Calculated properties

We ran rev-vdW-DF2 on SiH₃Cl(ads) → SiH₃(ads) + Cl(ads) over EtCp-precovered (1.9 per nm²) Ni/Si-terminated NiSi(111) (1.54 nm² surface supercell) (remark: this method missed its lab check on clean surfaces' barriers; an adsorbed state may be short-lived) and found that its activation energy (Ea) relative to the adsorbed reactant state is 0.19 eV. We ran PBEsol on gallium-site gold (Au_Ga) in ZB GaAs (uncharged, 2 unpaired e⁻) (remark: rough, as its electronic state depends on the k-points) and found that its smallest eigenvalue of the on-site force-constant matrix of Au is 6.5 eV/Å², its intermediate principal value of the onsite force-constant tensor Φii of the gold atom is 6.5 eV/Å² and its on-site force constant of Au along the stiffest direction is 8.3 eV/Å². We ran r2SCAN on V_Ga near the interface of SiO₂ on polar Al₀.₂₅Ga₀.₇₅N surfaces (interface 1 (SiO₂ against metal-polar (0001) Al₀.₂₅Ga₀.₇₅N), 5.8 Å into Al₀.₂₅Ga₀.₇₅N, bonded to 4 N) (remark: one site in one model; not converged with the cell's size; an unsure charge correction; a broken-symmetry spin state; the same calculation in HSE06 missed its lab check) and found that its U_eff (q = -1) is 0.64 eV. We ran PBEsol ΔSCF on r2SCAN+rVV10 geometries on a Mg atom (in C5H5Mg; bonded to 5 C, and to 2 O of the surface) of the adsorbed product of the step O-H* + MgCp2 → O-Mg(C5H5)* + CpH on germanium (100) surface (2×1) whose dimers each carry one hydrogen atom and one OH group, with all the groups on the same side of the row (0.78 nm⁻² coverage) (remark: its lab check passed, but had no case like this; its calibration, in a metal, may not carry over; the product may have lower forms) and found that its Mg 2p3/2 binding energy (referenced to the vacuum level of the adsorbate-free surface, calibrated to one measured line) is 54.92 eV. When nitrogen substituting for oxygen in amorphous indium zinc oxide with In:Zn = 5:1 (O site, d(In–O) = 2.04, 2.07, 2.11 Å in the defect-free cell) is calculated with r2SCAN (remark: a learned potential made the glass; not checked against measurements, and a related check on crystals missed; the RPA puts such levels lower in energy; one site in one model; includes a lasting rearrangement of the glass), the trap depth Ec − Et (+/-) is -0.15 eV. We ran DD-PBE0 on HSE06 geometries on aluminum-site iridium (Ir_Al) in wurtzite AlN (P6₃mc) (charge +1, spin 1/2, about C1 symmetry, nucleus: Al with 4 N at 1.88 to 1.92 Å, 3.23 Å from the atom with the most spin) (remark: the isotropic part lacks core polarization) and found that its a_iso(²⁷Al) is 10.8 MHz and its ²⁷Al anisotropic hyperfine constant b (A∥ = a + 2b) is 0.92 MHz. We ran r2SCAN on an O atom (bonded to 2 Ga and 2 Zn; 3.18 Å from the defect) at an O vacancy holding two H (charge +2; as one H on metal and a hydroxyl; the missing O was bonded to 2 Ga and 1 Zn; nearest metals Ga at 1.8 Å, Ga at 1.9 Å, Zn at 2.6 Å, Zn at 3.2 Å and Ga at 3.4 Å) in In-Ga-Zn oxide (amorphous, 1:3:6 metal atomic ratio) (remark: such values missed their lab check; a learned potential made the glass) and found that its ¹⁷O quadrupole coupling constant (C_Q) is 2.34 MHz and its asymmetry ηQ of the quadrupole coupling tensor is 0.51. We ran one-shot HSE06 on r2SCAN+rVV10 orbitals and geometries on a free-standing (111) film of 5 cation layers cut from non-polar orthorhombic (Pbcn) HfO2 (indexed on a 4.9 × 5.7 × 5.2 Å cell, at -1.5% biaxial strain, bare) (remark: not checked against measurements; it may have no barrier to the lower form; only metastable) and found that its E_surf (mean of both faces, relative to the equally strained crystal) is 1.5 J m-2 and its E_rel (ref. bulk m-phase, P21/c, at zero strain) is 536.1 meV per cation. When the band of the C-O stretch of CO bonded to Ru (the higher in wavenumber of 2 such; one mode per cell) at the reacting site after the step Ru(dmbd)(CO)3 → Ru(dmbd)(CO)2* + CO (dmbd = 2,3-dimethylbutadiene) on hydroxylated α-Al₂O₃(0001) (15.3 bridging OH/nm²) (1.4 nm² supercell) is calculated with rev-vdW-DF2 (remark: not checked against measurements; the product may have lower forms), the infrared band strength per cell for out-of-plane polarisation is 4.0 km/mol. When the gas-phase dissociative ionization e⁻ + Ti(OMe)4(OMe2) → Ti(OMe)4 + Me2O⁺ + 2 e⁻ is calculated with ωB97M-V//ωB97X-D3(BJ) (remark: not checked against measurements), the minimum energy thermochemically required for the reaction at 0 K is 10.12 eV. We ran rev-vdW-DF2 on the band of the umbrella of CH3 bonded to Si (3 modes per cell) at the reacting site before the step O-SiMe3* + BCl3 → O-BCl2* + SiMe3Cl (earlier: SiMe3(NMe2) binds at O-H and loses NMe2 as HNMe2) on α-cristobalite SiO2(101) with 4.9 single silanols per nm² (1.6 nm² cell) (remark: such values missed their lab check in r2SCAN+rVV10) and found that its intensity-weighted mean harmonic frequency is 1243 1/cm. When an In atom (bonded to 5 O; to 6 O without the defect; 2.46 Å from the defect) at an O vacancy with one H 3.6 Å away (charge -1; as H on metal; the missing O was bonded to 2 In, 1 Ga and 1 Zn; the metals nearest to the vacant site are Zn at 1.8 Å, In at 1.8 Å, Zn at 2.5 Å, In at 2.7 Å and In at 3.5 Å) in In-Ga-Zn oxide (amorphous, 4:1:1 metal atomic ratio) is calculated with HSE06 on r2SCAN geometries (remark: such values missed their lab check, which had only other elements; a learned potential made the glass; it may ionize in a larger cell; metals trap two of the electrons, and in HSE06 such forms are almost never as stable as charge +1), the ¹¹⁵In C_Q is 320 MHz. We ran r2SCAN molecular dynamics on one impact of a neutral 50 eV Ar atom on Mo(110), with half a layer of O in threefold hollows (2×1) (incident at 75° from the normal, on a line that passes 1.77 Å from O 1.1 Å above the top and 0.94 Å from O 1.1 Å above the top, slab at 0 K, depths below the host's highest atom, negative above it) (remark: one trajectory, not a mean) and found that its potential energy gain after 0.8 fs is -0.02 eV, its potential energy gain after 5 fs is -0.01 eV, its potential energy gain after 9.2 fs is -0.01 eV, its potential energy gain after 13.4 fs is -0.02 eV, its potential energy gain after 17.6 fs is -0.04 eV and its potential energy gain after 21.7 fs is -0.04 eV. We ran HSE06 on carbon-site gadolinium (Gd_C) in Si₂CN₄ (Aea2) (remark: the host's gap may be too narrow; not checked against measurements; 4f levels left out) and found that its trap level Et − Ev (3+/2+) is 1.26 eV, its trap depth Ec − Et (3+/2+) is 4.52 eV, its trap level Et − Ev (0/-) is 2.53 eV and its trap depth Ec − Et (0/-) is 3.25 eV. We ran r2SCAN-D4//ωB97X-D3(BJ) on electron-impact ion-pair formation from gas-phase Mn(CF₃)(CO)₅ yielding Mn(CO)₅⁺ and CF₃⁻ (remark: not checked against measurements) and found that its minimum energy thermochemically required for the reaction at 0 K is 8.62 eV. We ran RPBE on rescaled r2SCAN geometries on a free-standing 0.65 nm diameter [2-1-10] nanowire of VSi2 (P6222) (12 atoms per repeat, as V4Si8, 300 K, current along the wire) (remark: not checked against measurements; partly reconstructed from the ideal cut; functionals differ widely on its moments) and found that its ballistic quantum conductance at ΔEF = -0.1 eV is 2.32 G₀ and its ballistic quantum conductance at ΔEF = +0.2 eV is 2.11 G₀. We ran rev-vdW-DF2 on a single Pd adatom supported on a MoTe₂ monolayer sheet (remark: the same calculation in r2SCAN+rVV10 missed its lab check on metal adatoms) and found that its adsorption energy relative to the free atom (negative = bound) is -2.521 eV. We ran r2SCAN ΔSCF on an O atom (bonded to 1 Si at 1.60 Å and 1 Ta at 1.88 Å with an angle of 176°; 3.1 Å from the defect's centre; 1.8 Å into the amorphous SiO2 from the electrode's outer plane) at O on N's site (in the electrode's outer plane) in a stack of TaN(001)/a-SiO₂/TaN(001) (+4.0 O/nm²) (remark: atoms' shifts narrowly missed their lab check; one small model of the interface) and found that its ΔBE (O 1s, same atom, with defect minus without) is 0.20 eV. We ran HSE06 on the vacancy-nitrogen pair (V_In–N_O) in bixbyite In₂O₃ (Ia3̄) (charge 0, spin 1, on the In site with 6 O at a mean 2.19 Å, about C1 symmetry, nucleus: O with 4 In at 2.17 to 2.22 Å, 2.91 Å from the atom with the most spin) (remark: the sign means little, as η is near 1) and found that its ¹⁷O CQ is -0.95 MHz and its asymmetry of the EFG tensor is 0.91. When polar o-HfO₂ with 12.5% of the cations replaced by Ti ((111) epitaxial film, biaxial strain of -2%, alloy modelled by one Hf₂₈Ti₄O₆₄ SQS, spatially uniform switching by oxygen transit through the metal planes, via Pbcm) is calculated with r2SCAN (remark: not checked against measurements), the energy barrier for polarization reversal is 129.8 meV per formula unit, the energy of the polarization-reversed state with respect to the starting state, for a fixed dopant arrangement is -4.8 meV per formula unit and the Psp (half the switching charge along c) is 68.8 μC cm⁻². We ran r2SCAN+rVV10 on rev-vdW-DF2 geometries on an ordered monolayer of the amine C4H11N (R-NH2 → RNH2*, R = butyl) on bare CoSi2(111), ending in a Si-Co-Si trilayer (remark: not checked against measurements; a small difference, which magnifies errors; at one density or more, not every molecule is bonded to the surface) and found that its reaction energy ΔEr per molecule inserted into the monolayer (from 3.28 to 4.10 molecules/nm², negative if downhill) is -0.7 eV and its reaction energy ΔEr per molecule inserted into the monolayer (from 4.10 to 5.47 molecules/nm², negative if downhill) is -0.5 eV. When the reactant complex of the gas-phase ligand exchange WH2(O)F2 + AlH3 → WH3(O)F + AlH2F (singlet) is calculated with ωB97X-D3(BJ), the d(Al–F) for the bond formed by the reaction is 3.89 Å and the Al–F Mayer BO (bond made in the reaction) is 0.00. When the reaction Ir(CH2CHCH2)(CO)3* → Ir(CH2CHCH)(CO)3* + H* on Ir(211) precovered with 5.5 H per nm² (1.82 nm² cell) is calculated with RPBE//rev-vdW-DF2 (remark: it binds differently on the clean surface), the coverage-induced shift of the transition-state energy from its clean-surface value, both relative to the gas phase is 0.29 eV. When a bilayer of GaSe-type GaInS2 (S-Ga-In-S from the bottom) on SnSe2 midway between AbC AccA and AbC BaaB stacking (sites lettered from the bottom, anions in capitals, strained to a common lattice) is calculated with rev-vdW-DF2 (remark: not checked against measurements), the electrostatic potential jump from the vacuum below to the vacuum above is -252.4 mV. We ran r2SCAN on Si_Mo at the (114)[11̄0] symmetric tilt grain boundary in C11b MoSi₂ (antisite coverage of 1 atom per 0.81 nm²) (remark: not checked against measurements) and found that its E_seg at the most stable segregation site, relative to a substitutional site in bulk MoSi₂ (negative if bound) is -2.36 eV. We ran binary-encounter-Bethe (BEB) theory on G0W0 levels//ωB97X-D3(BJ) on gaseous MeN=CH2 (name: N-methylmethanimine) (remark: not checked against measurements) and found that its electron-impact TICS at 100 eV is 7.51 Å², its electron-impact TICS at 200 eV is 6.01 Å², its electron-impact TICS at 500 eV is 3.55 Å² and its electron-impact TICS at 1000 eV is 2.15 Å². When the pre-reaction complex of the gas-phase protolysis Ta(CH₃O)₂I₃ + CH₃OH → Ta(CH₃O)₃I₂ + HI (spin-zero state) is calculated with PW6B95-D3(BJ)//ωB97X-D3(BJ) (remark: not checked against measurements), the ΔH(298 K) relative to separated reactants is -71.7 kJ/mol. We ran r2SCAN ΔSCF on r2SCAN+rVV10 geometries on an N atom (bonded to 2 C and Hf, and to Si of the surface; one of 2 alike) of intact adsorbed HfCp(NMe2)3 on clean β-Si₃N₄(0001) surface (0.67 nm⁻² coverage) (remark: its lab check passed, but had no case like this; the surface is metastable, as it has a lower form; partly dissociated, with a bond stretched by over 18%; at best metastable, as a reacted form is lower) and found that its N 1s binding energy (referenced to the vacuum level of the adsorbate-free surface, calibrated to one measured line) is 404.77 eV, its N 1s relative binding energy (substrate line set to zero) is 2.13 eV, its initial-state component of the N 1s binding energy shift with respect to the substrate line is 1.93 eV and its final-state contribution to the N 1s core-level shift relative to the substrate peak is 0.20 eV. When F randomly substituted for Cu in Cu (Fm3̄m) (concentration of 2.9 per 100 host sites) is calculated with LDA on PBEsol geometries (remark: many defects may have changed form on relaxing), the Fermi-level DOS per atom is 0.29 states/(eV atom). When RuCl₂(CO)₃* + O* → RuCl₂(CO)₂* + CO₂* on Ru(0001) (10.1 O/nm² precoverage) (1.59 nm² surface supercell) is calculated with RPBE//rev-vdW-DF2 (remark: the barrier may be too high, as the path starts above the reactants' lowest state; the barrier may be too low, as DFT didn't follow the whole path; a lower path may have been missed; DFT didn't follow the whole path), the activation energy relative to the separately adsorbed reactants is 2.08 eV. When a surface Si atom (bonded to 3 Si, and to N of the adsorbate; 1.4 Å below the adsorbate-free surface's top heavy atom) beside reacted Ta(NMe2)5 (split into C8H24FN4Ta (with F from the slab, with no bond to the surface) and C2H6N (on Si)) on F-terminated Si(100)-(2×1) (one F per dimer atom) (0.85 nm⁻² coverage) is calculated with r2SCAN+rVV10 (remark: other products may be lower), the min. Si-Si bond distance is 2.38 Å, the longest Si–Si bond length is 2.41 Å and the Si–N bond length to the adsorbate is 1.71 Å. When the gas-phase ligand exchange Rh(C2H4)2(acac) + SiH2Cl2 → Rh(C2H4)2Cl + SiH2ClOC(CH3)(CHC(CH3)(O)) (acac: acetylacetonate) is calculated with PBE0-D3(BJ)//ωB97X-D3(BJ) (remark: not checked against measurements), the heat of reaction ΔH at 298 K is 66.3 kJ/mol.